Calculated properties

r2SCAN+U, with HSE06's ε∞ gives rhombohedral bismuth iron oxide (R3c) an ω$_{max}$(Γ) with LO–TO splitting of 654 cm⁻¹.
r2SCAN+U, with HSE06's ε∞ gives MgMo$_2$O$_4$ (Fd-3m) an ω$_{max}$(Γ) with LO–TO splitting of 651 cm⁻¹ and a refractive index for light polarised along the slowest principal axis of 2.22.
r2SCAN, with HSE06's ε∞ gives YZr$_5$O$_{12}$ (P1) an ω$_{max}$(Γ) with LO–TO splitting of 765 cm⁻¹.
r2SCAN, with HSE06's ε∞ predicts that Sr5V3O13 (P63/m) has an ω$_{max}$(Γ) with LO–TO splitting of 916 cm⁻¹ and a width of the negative-permittivity region between 770 and 1250 cm⁻¹ of 74.8 cm⁻¹.
r2SCAN+U, with HSE06's ε∞ gives Fe-langasite Sr$_3$Fe$_3$SbSi$_2$O$_{14}$ an ω$_{max}$(Γ) with LO–TO splitting of 1016 cm⁻¹.
r2SCAN+U, with HSE06's ε∞ gives NiMnSc$_2$O$_6$ (P2$_1$/c) an ω$_{max}$(Γ) with LO–TO splitting of 761 cm⁻¹ and a refractive index for light polarised along the slowest principal axis of 2.38.
r2SCAN+U, with HSE06's ε∞ gives brownmillerite C4AF an ω$_{max}$(Γ) with LO–TO splitting of 892 cm⁻¹.
r2SCAN+U, with HSE06's ε∞ predicts that CuV$_2$O$_6$ (copper(II) metavanadate) (P-1) has an ω$_{max}$(Γ) with LO–TO splitting of 1018 cm⁻¹ and a refractive index for light polarised along the slowest principal axis of 2.18.
r2SCAN+U, with HSE06's ε∞ gives Ra2Mn(OH)6 (P21/c) an ω$_{max}$(Γ) with LO–TO splitting of 3730 cm⁻¹ and a Δn(0) of 0.63.
r2SCAN+rVV10, with HSE06's ε∞ predicts that K3GdI6 (C2) has an ω$_{max}$(Γ) with LO–TO splitting of 154 cm⁻¹.
r2SCAN+U, with HSE06's ε∞ predicts that Li$_4$CoMn$_3$(PO$_4$)$_4$ (Pm) has an ω$_{max}$(Γ) with LO–TO splitting of 1170 cm⁻¹ and a Δn(0) of 0.309.
r2SCAN+U, with HSE06's ε∞ gives AgFeV2O7 (P-1) an ω$_{max}$(Γ) with LO–TO splitting of 1046 cm⁻¹.
r2SCAN, with HSE06's ε∞ gives K4MnO4 (P-1) an ω$_{max}$(Γ) with LO–TO splitting of 737 cm⁻¹ and a Δn(0) of 0.209.
r2SCAN+U, with HSE06's ε∞ gives Fe$_2$WO$_6$ (P4$_2$/mnm) an ω$_{max}$(Γ) with LO–TO splitting of 851 cm⁻¹.
r2SCAN, with HSE06's ε∞ gives BaGd$_2$O$_4$ (Pnma) an ω$_{max}$(Γ) with LO–TO splitting of 571 cm⁻¹.
r2SCAN, with PBEsol+U's ε∞ gives Tl2MnSnTe4 (I-42m) an ω$_{max}$(Γ) with LO–TO splitting of 200 cm⁻¹.